Simulation summary

r2SCAN gives SnCdCu2Se3Te (Cm, No. 8) an E_f of -0.40 eV atom⁻¹.
PBEsol predicts that a (001) slab of Ba2Si (Pnma, No. 62) (19.9 Å thick) has a valence band maximum below the vacuum level of 2.04 eV.
SCAN+rVV10 gives a neutral missing titanium atom in TiCaO3 (Imma, No. 74) (40-atom cell, chemical potentials of the pure elements) (remark: doubtful: it includes the strain energy of another functional's geometry) an energy of formation of 16.50 eV.
HSE06 predicts that a (010) slab of Sn4Al2Sr3 (C2/m, No. 12) (9.1 Å thick) has a computed E_gap of 0.00 eV.